| Compound | Case | Theory | Remark | Result |
|---|---|---|---|---|
| a free-standing (011) film of 6 cation layers cut from polar orthorhombic (Pca21) HfO2 | polar axis c, with 1 × (OH⁻ added on the positive face and H⁺ added on the negative face) per 37 Å² cell | r2SCAN+rVV10 | not checked against measurements | effective coordination number in cation layer 1, counted from the positively polarized surface 5.6; effective coordination number in cation layer 2, counted from the positively polarized surface 6.5; effective coordination number in cation layer 3, counted from the positively polarized surface 6.8; effective coordination number in cation layer 4, counted from the positively polarized surface 6.7; effective coordination number in cation layer 5, counted from the positively polarized surface 6.9; effective coordination number in cation layer 6, counted from the positively polarized surface 5.3 |
| free-standing (001) slab of monoclinic (P21/c) ZrO₂ with 6 cation layers | 2 H₂O adsorbed on each surface per 27 Å² cell | r2SCAN+rVV10 | not checked against measurements | ECN of cation layer 1 from each surface, averaged over the two sides 6.6; ECN of cation layer 2 from each surface, averaged over the two sides 6.7; ECN of cation layer 3 from each surface, averaged over the two sides 6.7 |
| freestanding Hf₀.₅Zr₀.₅O₂ membrane with (011) faces and 8 cation layers, derived from the polar oIII polymorph (Pca2_1) | polar along c, Hf and Zr ordered in alternate layers, after adsorption of 3 NH₃ on each face of the 37 Å² cell | r2SCAN+rVV10 | not checked against measurements | effective coordination number in cation layer 1, counted from the positively polarized surface 6.2; effective coordination number in cation layer 2, counted from the positively polarized surface 6.9; effective coordination number in cation layer 3, counted from the positively polarized surface 6.3; effective coordination number in cation layer 4, counted from the positively polarized surface 6.5; effective coordination number in cation layer 5, counted from the positively polarized surface 6.4; effective coordination number in cation layer 6, counted from the positively polarized surface 6.6 |